(010)-oriented Ac1 Ge2 Ru1 surface (No. 63) | BEEF-vdW, on RPBE's structures | adsorption energy ΔE_ads of CO calculated with the BEEF-vdW functional -0.62 eV